Simulation summary

## Fe2CrV3 in No. 65
DFT (r2SCAN) results
net moment: 0.2 μB per atom

## Cr3NiIr4 in I4/mmm
DFT (r2SCAN) results
net moment: 0.0 μB per atom